1. Fe2Pt3AuNi2 [Pmm2]: SCAN density of states within about 0.2 eV of the Fermi energy 0.636 states/eV per atom, spin polarization near EF -60.52 %, largest local magnetic moment (spin contribution) 3.442 μ_B
2. scandium(III) telluride (Sc2Te3) [R-3m]: LDA (remark: doubtful: the gap is so narrow that the bands may be crossed or inverted) computed minimum vertical band gap 0.894 eV
3. graphite (carbon) [P63/mmc], (0001) biaxial strain, ε = -1%: GFN1-xTB (tight binding) E(ε) − E(0) 8.268 meV per atom, direction-averaged in-plane stress σip (positive for tension) -15.83 GPa
4. stannite SnHgCu2S4: PBE a 5.639 angstrom, lattice constant c 11.06 angstrom, D_calc 5.425 g/cm³, mean nearest-neighbor separation 2.379 angstrom, shortest Hg nearest-neighbor distance 2.596 angstrom [expt.: a = 5.575 Å (tetragonal), density 5.66 g/cm³ (tetragonal, X-ray density)]